Computed values

[HSE06+D3] CaSnF₄ (P4/nmm): calculated electronic band gap = 4.27 eV
[DFT-r2SCAN] Sr2GeP4 (Fdd2): ε∞ (r2SCAN) = 20.57